First-principles data

Crystal; Space group; System; Functional; Remark; Surface energy [J/m2]
AlCoRh2(11-20) slab; No. 156; 6.7 Å film; MACE-MPA-0 (machine-learned potential); -; 1.83
CrCo3; I4/mmm; (100) surface, 5.2 Å film; MEAM (force field); -; 2.01
AlCrTaC(10-10) slab; No. 186; 12.9 Å film; AM05; doubtful: it includes the strain energy of another functional's geometry; 3.35
Mo4BSi(101) slab; No. 124; 3.7 Å film; r2SCAN+SOC; doubtful: it includes the strain energy of another functional's geometry; 2.57
In4P2AsSb(11-20) slab; No. 156; 4.3 Å film; HISS; doubtful: it includes the strain energy of another functional's geometry; 0.43
ReLi5N4(010) slab; No. 59; 10.0 Å film; MS-PBEl; doubtful: it includes the strain energy of another functional's geometry; 0.89
Al2GaAs3(100) slab; No. 36; 12.0 Å film; PBEsol+D3(BJ); doubtful: it includes the strain energy of another functional's geometry; 1.05
Bi2AgS3F(010) slab; No. 11; 3.9 Å film; GGA-PBEsol; -; 0.32
CaCoSi; P4/nmm; (100) surface, 17.4 Å film; HSE; doubtful: it includes the strain energy of another functional's geometry; 1.45
Ni3Sr2(10-10) slab; No. 164; 14.0 Å film; r²SCAN; -; 1.16
SrBa2Cl6(100) slab; No. 71; 10.1 Å film; r2SCAN+SOC; -; 0.29
Zn5Cu4Ba2(001) slab; No. 12; 6.2 Å film; HSE; doubtful: it includes the strain energy of another functional's geometry; 0.64